## hydroxylated wurtzite ZnO(0001) bearing 5.6 bridging OH groups per nm², reaction O-H* + SnCl4 → O-SnCl3* + HCl (first ligand exchange), 1.08 nm² supercell
RPBE//r2SCAN+rVV10 results
remark: r2SCAN+rVV10 missed its lab check on barriers; other bonds change too; the polar slab has an unscreened field
activation energy from an intermediate: 1.38 eV
TS energy relative to isolated reactants: -0.24 eV
backward barrier from an intermediate: 0.91 eV
effective activation barrier E_eff (maximum height of any state above any preceding state, desorption included): 1.43 eV

## Ruddlesden-Popper Sr₅Ti₄O₁₃ with 1 Al and 1 Nb substituting for Ti per 2 formula units, lowest-energy config. found, stress σ = 0, s.g. C2
HSE06 on r2SCAN+rVV10 geometries results
remark: not checked against measurements
theoretical band-gap energy: 3.40 eV

## bare m-HfO₂(1̄11) surface, O atom (in C11H10Co2O5; bonded to C; one of 3 alike) of the adsorbed product of the step CCTBA → CO* + C11H10Co2O5* (CCTBA dissociates at its Co-C bond), adsorption density 0.76 nm⁻²
PBEsol ΔSCF on r2SCAN+rVV10 geometries results
remark: not checked against measurements; the product may have lower forms; less sure, as electrons probably drifted into a level that the hole pulls down
core-level O 1s binding-energy shift (relative to O bonded to C in gaseous CCTBA): -0.62 eV

## initially bare Si(100), with buckled dimers (p(2×2)), after adsorbing 5.1 I per nm², removal of one surface atom as SiI4(g), 1.18 nm² cell
RPBE//r2SCAN+rVV10 results
remark: not checked against measurements; an upper bound
removal energy at the easiest site found, with any ligands taken from the surface: 4.32 eV

## single fluorine atom on a suspended single-layer 1H-WS₂ membrane with one sulfur atom missing from its upper side, saddle-point configuration for penetration
r2SCAN+rVV10 results
remark: bonds of the sheet break open
guest z-position relative to the sheet's mid-plane, positive upward: -0.93 angstrom
atoms-in-molecules (Bader) charge of the fluorine atom: -0.73 e
magnetic moment in the PAW sphere of F: 0.07 μB
minimum F(guest)–W(sheet) distance: 1.95 angstrom
max. atomic displacement (sheet): 1.07 angstrom
E_def(sheet): 4.76 eV

## HfB2 [P6/mmm], dissolved Be, rich limits set by the pure elements or spontaneous vacancies, ignoring other compounds
r2SCAN results
remark: not checked against measurements; may not be converged with the cell's size; this route is in doubt
equilibrium activation energy for diffusion by the interstitial mechanism, relative to its most stable site (Hf-rich limit): 8.88 eV
equilibrium activation energy for diffusion by the interstitial mechanism, relative to its most stable site (B-rich limit): 7.27 eV

## Si0.5Ge0.5(100)-(2×1), with one H on each dimer atom, etch step (*Ge)2(*SiH)Ge• + COF2(g) → (*Ge)2(*SiH)GeF + COF(g) (the dangling bond taking F from COF2), 1.22 nm² cell
HSE06-D3(BJ)//r2SCAN+rVV10 with a ωB97M-V cluster correction results
remark: r2SCAN+rVV10 missed its lab check on barriers; one random arrangement of the alloy; semilocal DFT tends to lower or remove radicals' barriers
reaction barrier measured from the adsorbed initial state: 1.63 eV
TS energy relative to isolated reactants: 1.43 eV
reverse barrier height measured from the adsorbed product state: 1.18 eV
ΔE_overall (maximum of later-state minus earlier-state energy, incl. desorption): 1.63 eV

## step CH₃CH(CH₃)NC(CH₃)NC(CH₃)CH₃* → CH₃CH(CH₃)NC(CH₃)N* + CH₃CCH₃* on the θ phase of CuAl₂, (101) facet, Al/Cu-terminated
rev-vdW-DF2 results
remark: not checked against measurements
reaction energy E_rxn, non-interacting separate adsorbates: -0.06 eV

## Ta2C [P-3m1], Nb on Ta's site
r2SCAN results
QTAIM atomic charge q(Nb): 1.06 e
local magnetic moment on Nb: 0 μB
trace of the relaxation volume tensor: 0.5 Å³
closest Nb-C contact: 2.20 angstrom

## H interstitial near the Si₃N₄–Si(111) interface, distance to interface 1 = 0.6 Å, in a-Si₃N₄, CN(N) = 1 at q = +1, CN(Si) = 1 at q = -1
HSE06 results
remark: one site in one model; its rebonding leaves an atom further out short of a bond; this method missed its lab check
one third of the trace of the 29Si hyperfine tensor A, atom with the most spin, charge state 0: -317.7 MHz

## zinc-blende indium phosphide, Au_In, charge +1, spin 3/2, about Td symmetry, nucleus: P with 4 In at 2.56 Å, 10.54 Å from the atom with the most spin, mean of 12 alike
PBEsol on HSE06 geometries results
remark: the ground state is unsure; a mean over unlike nuclei or directions; not a gapped ground state in this method; the isotropic part lacks core polarization; in a test radical the isotropic part was over 25% off the all-electron value
A_iso(³¹P): 2.90 MHz
³¹P dipolar HFC A_dip (A∥ = A_iso + 2A_dip): 0.92 MHz

## aqueous conversion of [NiCl4(H2O)2]⁻ (octahedral, doublet) to [NiCl4(H2O)]⁻ (square pyramidal, doublet), equation balanced using liquid H2O
LC-ωPBE-D3(BJ)/SMD//B3LYP-D4 with no outer waters results
remark: not checked against measurements
standard Gibbs energy change at 25 °C: -7.9 kJ/mol